Simulation summary

Task: estimate the optB86b-vdW on r2SCAN geometries result for Nb(i) diffusion in nickel monosilicide (Pnma) (short axis b, intermediate axis a, long axis c) (remark: not checked against measurements).
Answer: energy of the true interstitial above the lowest form, where it takes a host atom's site 1.52 eV

Task: estimate the PBEsol on r2SCAN geometries result for Zr(i) diffusion in Ta5N6 (P6_3/mcm) (remark: not checked against measurements).
Answer: energy of the true interstitial above the lowest form, where it takes a host atom's site 0.00 eV

Task: estimate the RPBE on r2SCAN geometries result for Ge(i) diffusion in niobium diboride (P6/mmm) (remark: not checked against measurements).
Answer: energy of the true interstitial above the lowest form, where it takes a host atom's site 3.16 eV

Task: estimate the PBEsol on r2SCAN geometries result for Nb(i) diffusion in ruthenium monosilicide (Pm-3m) (remark: not checked against measurements).
Answer: energy of the true interstitial above the lowest form, where it takes a host atom's site 1.65 eV

Task: estimate the optB86b-vdW on r2SCAN geometries result for Nb(i) diffusion in titanium monosilicide (Pnma) (b < c < a) (remark: not checked against measurements).
Answer: energy of the true interstitial above the lowest form, where it takes a host atom's site 0.70 eV